Computed values

| Crystal | Functional | Activation barrier from the adsorbed reactant [eV] |
|---|---|---|
| cyclo[C(C(CH)(CH3))CHCHC(CH3)CHCH]_ad → cyclo[C(C(CH)(CH3))CHCHC(CH2)CHCH]_ad + H_ad on the (10-11) surface of Ru | RPBE//rev-vdW-DF2 | 0.39 |
| surface reaction CH3CH2CH2_ads → CH3CHCH2_ads + H_ads on single-crystal Mo(110) | RPBE//rev-vdW-DF2 | 0.34 |